Simulation summary

crystal  system  functional  remark  log10 of the defect's diffusivity in cm²/s (charge +1, at 100 °C)  log10 of the defect's diffusivity in cm²/s (charge +1, at 200 °C)  log10 of the defect's diffusivity in cm²/s (charge +1, at 300 °C)  log10 of the defect's diffusivity in cm²/s (charge +1, at 400 °C)
low-density a-InGaZnO4 (4.75 g/cm³) with interstitial H  sample #2, 168 atoms  HSE06 + transition-state theory with r²SCAN prefactors  a learned potential made the glass; the activation energy is too high, to judge by measurements  -23.8  -19.0  -15.9  -13.8